a (110)-oriented TiO2/SnO2 superlattice in the rutile structure (1 and 1 cation planes in turn, stress-free, space group Pm, the ideal rutile cell's axes a ≤ b, single domain at 0 K and fixed strain) was studied in r2SCAN+rVV10 with PBEsol's Born charges and ε∞ (remark: this method missed its lab check; the cell is polar, so this may be a frozen ferroelectric's response; undoped rutile TiO2 comes out much too soft), where its Tr(ε_static)/3 equals 50.8, its static dielectric constant perpendicular to the layers equals 22.8, its a-axis static dielectric constant equals 23.0, its static dielectric constant along b equals 23.0 and its static dielectric tensor component εcc equals 106.

Within transition-state theory on optB88-vdW//r2SCAN+rVV10, the reaction MoCl5 → MoCl4* + Cl* at a full inhibitor layer of hexanethiol (bound by HexSH → C6H13S* + ½ H2; 5.6 per nm²), less one molecule per cell, on TiN (100), bare (cell footprint 1.78 nm², gas pressure set to 10 Pa) (remark: not checked against measurements; from a constrained structure, not a true saddle; the adsorbed precursor is ionized, so this holds only at about one per cell; the inhibitors move aside, over an unknown barrier; the top may be a constrained point on the way into the layer; with estimated vibrations) is found to have an Arrhenius activation energy referenced to the adsorbed state at 400 °C of 0.61 eV and a log10 of the rate constant from the adsorbed state in s⁻¹ at 400 °C of 7.6.

Within a collision-limit estimate on ωB97M(2)//PBE0-D3(BJ), the gas-phase reaction Ru(guan)3 → Ru(guan)2 + guan (guan: N,N'-diisopropyl-2-dimethylamidoguanidinato) (remark: not checked against measurements) is found to have a common logarithm of an upper bound on the high-pressure-limit rate constant in s⁻¹ at 200 °C of -8.4, a common logarithm of an upper bound on the high-pressure-limit rate constant in s⁻¹ at 300 °C of -3.0 and a common logarithm of an upper bound on the high-pressure-limit rate constant in s⁻¹ at 400 °C of 0.8.

Within HSE06 + Boltzmann transport with a constant mean free path, rock-salt ZrP (r²SCAN geometry) (remark: the same calculation in r2SCAN missed its lab check) is found to have an ordinary Hall effect (OHE) coefficient at 295 K (weak field, negative for electrons) of -1.86 ×10⁻¹⁰ m³/C.

Within optB88-vdW//PBE0-D3(BJ), the gas-phase reaction WOI → WI + O (remark: not checked against measurements) is found to have an enthalpy of reaction at 298 K of 765.3 kJ mol⁻¹.

an anatase TiO2 supercell of 8 formula units with 1 Be and 2 Ta substituting for Ti (lowest-energy configuration found, zero stress, space group P1, axes of the ideal anatase cell with a ≤ b) was studied in DFT (PBEsol) (remark: the same calculation in r2SCAN+rVV10 missed its lab check; the cell is polar, so this may be a frozen ferroelectric's response), where its soft-mode wavenumber along a equals 135 cm-1, its soft-mode frequency along the b axis equals 241 cm-1, its soft-mode frequency ωs in the c direction equals 249 cm-1, its fraction of the a-axis ionic permittivity due to the soft mode equals 0.10, its soft-mode fraction of the ionic dielectric constant along b equals 0.35 and its soft-mode share of the c-axis lattice permittivity equals 0.11.

Within r2SCAN meta-GGA, an O atom (bonded to 2 Ga and 1 Zn; 2.89 Å from the defect) at an O vacancy holding one H (charge -1; as H on metal; the missing O was bonded to 3 Ga; nearest metals Ga at 1.4 Å, In at 2.1 Å, Zn at 2.4 Å, Ga at 3.3 Å and Ga at 3.4 Å) in amorphous mixed oxide of indium, gallium and zinc in the atomic proportions 1:3:2 (remark: not checked against measurements; a learned potential made the glass; metals trap two of the electrons, and in HSE06 such forms are almost never as stable as charge +1; without the cell's charged background, about 0.2 eV higher per unit of positive charge; with the core hole its sign may differ) is found to have an initial-state O 1s core-level shift (CLS) from the mean O binding energy in the defect-free film of -0.07 eV and an initial-state O 1s core-level shift (CLS) from the same atom's binding energy in the pristine structure of -0.27 eV.

Within transition-state theory on optB88-vdW//r2SCAN+rVV10, the reaction Ru(cymene)(chd) → C16H21Ru* + H* (by C-H scission; Ru(cymene)(chd) = (1,3-cyclohexadiene)(p-cymene)ruthenium) at a full inhibitor layer of aniline (bound by aniline → C6H6N* + ½ H2; 1.9 per nm²), less one molecule per cell, on pristine Ru(0001) (cell footprint 1.57 nm², gas pressure set to 10 Pa) (remark: not checked against measurements; a higher saddle may lie on the way; assumes that the H is carried off; crowded by its periodic images; with estimated vibrations) is found to have a log10 of the site-normalized net reaction rate in s⁻¹ at 150 °C, with competing channels neglected of 4.2, a log10 of the site-normalized net reaction rate in s⁻¹ at 250 °C, with competing channels neglected of 4.1 and a log10 of the site-normalized net reaction rate in s⁻¹ at 350 °C, with competing channels neglected of 4.1.